{"compound": "HfTiMoCu", "space_group": "P4mm", "system": "(110) surface, 4.6 Å film", "method": "DFT (PBEsol)", "surface energy γ [J/m²]": 2.08}